First-principles data

According to r²SCAN, La3Zn3Al2 in Cmcm, No. 63 has a volume-normalized absorption cross section of a small nanosphere in water (400–700 nm) of 16 μm²/μm³ and a volume-normalized absorption cross section of a small nanosphere in water (700–1350 nm) of 4.7 μm²/μm³.
According to r²SCAN, VAgAl2 in P4/mmm, No. 123 has a volume-normalized absorption cross section of a small nanosphere in water (400–700 nm) of 12 μm²/μm³ and a volume-normalized absorption cross section of a small nanosphere in water (700–1350 nm) of 5.2 μm²/μm³.
According to r²SCAN, BaCu4Sb2 in R-3m has a volume-normalized absorption cross section of a small nanosphere in water (400–700 nm) of 13 μm²/μm³ and a volume-normalized absorption cross section of a small nanosphere in water (700–1350 nm) of 6.5 μm²/μm³.
According to r²SCAN, MgNiSi2 in Cmcm, No. 63 has a volume-normalized absorption cross section of a small nanosphere in water (400–700 nm) of 11 μm²/μm³ and a volume-normalized absorption cross section of a small nanosphere in water (700–1350 nm) of 3.4 μm²/μm³.
According to r²SCAN, Hf6SnSb2 in P-62m, No. 189 has a volume-normalized absorption cross section of a small nanosphere in water (400–700 nm) of 18 μm²/μm³ and a volume-normalized absorption cross section of a small nanosphere in water (700–1350 nm) of 3.3 μm²/μm³.
According to r2SCAN+rVV10, TlNiS in P21/c has a volume-normalized absorption cross section of a small nanosphere in water (400–700 nm) of 17 μm²/μm³ and a volume-normalized absorption cross section of a small nanosphere in water (700–1350 nm) of 5.0 μm²/μm³.
At the r²SCAN level, Sc5Hf2Zr4 in C2/m, No. 12 shows a volume-normalized absorption cross section of a small nanosphere in water (400–700 nm) of 15 μm²/μm³ and a volume-normalized absorption cross section of a small nanosphere in water (700–1350 nm) of 5.7 μm²/μm³.
According to r²SCAN, Y2RhCu in P4/mmm has a volume-normalized absorption cross section of a small nanosphere in water (400–700 nm) of 25 μm²/μm³ and a volume-normalized absorption cross section of a small nanosphere in water (700–1350 nm) of 7.1 μm²/μm³.
At the r²SCAN level, Zr2W2C3 in C2/m shows a volume-normalized absorption cross section of a small nanosphere in water (400–700 nm) of 13 μm²/μm³ and a volume-normalized absorption cross section of a small nanosphere in water (700–1350 nm) of 5.9 μm²/μm³.
At the r2SCAN+rVV10 level, La4Br5Cl in C2/m shows a volume-normalized absorption cross section of a small nanosphere in water (400–700 nm) of 36 μm²/μm³ and a volume-normalized absorption cross section of a small nanosphere in water (700–1350 nm) of 11 μm²/μm³.
At the r²SCAN level, Fe4Ge in I4/m, No. 87 shows a volume-normalized absorption cross section of a small nanosphere in water (400–700 nm) of 16 μm²/μm³ and a volume-normalized absorption cross section of a small nanosphere in water (700–1350 nm) of 5.7 μm²/μm³.
At the r²SCAN level, Y2Pt3Si5 in Ibam, No. 72 shows a volume-normalized absorption cross section of a small nanosphere in water (400–700 nm) of 13 μm²/μm³ and a volume-normalized absorption cross section of a small nanosphere in water (700–1350 nm) of 5.6 μm²/μm³.
According to r2SCAN+rVV10, Sn2SbSe in P4/mmm, No. 123 has a volume-normalized absorption cross section of a small nanosphere in water (400–700 nm) of 9.5 μm²/μm³ and a volume-normalized absorption cross section of a small nanosphere in water (700–1350 nm) of 2.6 μm²/μm³.
At the r²SCAN level, LaPdPb in P-62m, No. 189 shows a volume-normalized absorption cross section of a small nanosphere in water (400–700 nm) of 15 μm²/μm³ and a volume-normalized absorption cross section of a small nanosphere in water (700–1350 nm) of 4.0 μm²/μm³.
At the r²SCAN level, LaMgAu2Zn in I-4m2 shows a volume-normalized absorption cross section of a small nanosphere in water (400–700 nm) of 26 μm²/μm³ and a volume-normalized absorption cross section of a small nanosphere in water (700–1350 nm) of 4.5 μm²/μm³.
According to r²SCAN, Zr5Zn4In in P4/mmm, No. 123 has a volume-normalized absorption cross section of a small nanosphere in water (400–700 nm) of 13 μm²/μm³ and a volume-normalized absorption cross section of a small nanosphere in water (700–1350 nm) of 4.7 μm²/μm³.